Simulation summary

PbNiC₂O₆ (R-3m), under an applied pressure of 2.5 GPa / r²SCAN / harmonic mean of the directional hole effective masses 3.140 m_0 / largest local magnetic moment (spin contribution) 1.725 μB
C₁₀H₂₄P₂O₄ (C2/m) / rVV10 (remark: doubtful) / harmonic mean of the directional hole effective masses 3.121 m_0